Computed values

## GaAlB3N5 [R3m, #160], (0001) in-plane biaxial strain of +0.75%
SevenNet-l3i5 (machine-learned potential) results
strain energy: 1.693 meV/atom
⟨σ∥⟩ (tension positive): 4.472 GPa

## CaLaIn4 [Imm2]
r2SCAN+D3(BJ)-ATM results
electronic DOS in a window of about ±0.2 eV centered on the Fermi energy: 0.507 states/eV per atom

## PtAg3 [Pm-3m, #221], uniaxially strained by +3% along [111], zero transverse strain
r²SCAN results
electronic DOS in a window of about ±0.2 eV centered on the Fermi energy: 0.276 states/eV per atom
average electron speed at the Fermi level: 10.01 10⁵ m/s
strain energy: 9.117 meV/atom
σ (uniaxial, tension positive): 5.600 GPa

## NbRu2Ti [Fm-3m]
PBEsol results
total EPC strength λ: 1.291
electron mean free path at room temperature: 2.702 nm

## Ta4AuSiC2 [P-6m2, #187]
PBEsol results
stiffness matrix element C33: 339.4 GPa
stiffness matrix element C44: 131.7 GPa
VRH Poisson's ratio: 0.326
polycrystalline longitudinal elastic wave velocity vl: 4.996 km s⁻¹
transverse acoustic velocity vT in polycrystalline form: 2.538 km s⁻¹
θD^el: 351.1 K

## Li2CdSnSeSTe2 [Cm]
HSE06 results
calculated minimum direct band gap: 1.442 eV

## ordered MgAu2Se2.5S1.5 [P1, #1]
LDA results
remark: doubtful: it includes the strain energy of another functional's geometry
E_f: -0.43 eV atom⁻¹

## Fe9Sn2Si [Immm]
PBEsol results
net magnetic moment μ: 1.45 μB per atom

## PbO2 (lead dioxide) [C2/m, #12], ε_[010] = +3%, uniaxial
r²SCAN results
d_max from Pb to its first coordination shell: 2.224 Å
⟨ε⊥⟩: -1.510 %

## NbNi6Si [P-6m2, #187]
PBEsol results
E_f: -0.34 eV atom⁻¹

## Ta2MoSi6 [C222, #21]
PBEsol results
compression modulus: 204 GPa

## LiClF2 [P63/mmc, #194]
evGW0@PBEsol results
calculated energy band gap: 5.96 eV

## HfInSe2 [R-3m, #166]
r²SCAN results
basal-plane ρλ: 14.63 10⁻¹⁶ Ω m²
product of resistivity and electron mean free path along the c direction: 99.09 10⁻¹⁶ Ω m²

## ordered Sr1.5Ca1.5Ga2As4 [C2, #5]
PET-MAD-S 1.6 (machine-learned potential) results
compression modulus: 48 GPa

## Mn3Co4Sn [I4/mmm, #139]
r²SCAN results
remark: without LO-TO splitting
highest Γ-point phonon frequency: 295 1/cm

## Zr2V3Mn [R-3m, #166]
PET-OMat-S (machine-learned potential) results
stiffness matrix element C44: 35.26 GPa
VRH Poisson's ratio: 0.367
polycrystalline longitudinal elastic wave velocity vl: 5.363 km s⁻¹
transverse acoustic velocity vT in polycrystalline form: 2.456 km s⁻¹
θD^el: 327.2 K